First-principles data

gas-phase TiCl(NH$_2$) fragmentation yielding TiCl and NH$_2$ by CCSD(T)//ωB97X-D3(BJ) (remark: not checked against measurements) -> BDE(0 K) 4.20 eV
the gas-phase dissociation AlH(OH)2 → Al(OH)2 + H by r2SCAN-D4//ωB97X-D3(BJ) (remark: not checked against measurements) -> BDE(0 K) 3.46 eV